Calculated properties

PBEsol run on SnSeS, thin (110)-oriented layer, ≈8-Å-thick layer, film plane {100} in the underlying cubic frame, outermost S exchanged for Te finished: average nearest-neighbor distance = 2.592 Å, thickness between the outermost atoms = 6.599 Å, shortest interatomic distance between a substituted site and the remainder of the film = 2.744 Å
PBE+D3(BJ) run on monoclinic BiSbSeTe2 [Pm], freestanding sheet, thickness of 2 layers finished: average nearest-neighbor distance = 2.957 Å, thickness between the outermost atoms = 17.34 Å, average interlayer spacing = 9.941 Å
PBEsol run on (110)-oriented tetragonal intermetallic Fe2CoPd surface [P4/mmm], 5.7-Å-thick slab finished: average nearest-neighbor distance = 2.429 Å, separation of the film's two opposite outermost atomic planes = 3.872 Å, minimum atomic pair distance r_min = 2.337 Å
PBE+D3(BJ) run on trigonal ZrSSe [P3m1], freestanding sheet, 1 ML finished: average nearest-neighbor distance = 2.603 Å, thickness between the outermost atoms = 3.051 Å, lattice parameter a = 3.701 Å